DFT results

compound & system & method & remark & ¹⁷⁷Hf Fermi contact hyperfine interaction [MHz] & ¹⁷⁷Hf anisotropic hyperfine parameter b (A∥ = a + 2b) [MHz] \\
\hline
monoclinic hafnium oxide & B interstitial, charge 0, spin 1/2, about C1 symmetry, nucleus: Hf with 7 O at 2.04 to 2.24 Å, 3.22 Å from the atom with the most spin & r2SCAN on HSE06 geometries & hardly checked against measurements for such a metal; this charge is never the stable one; the orbital term is left out, and may be large; the isotropic part lacks core polarization & 21.0 & 0.97 \\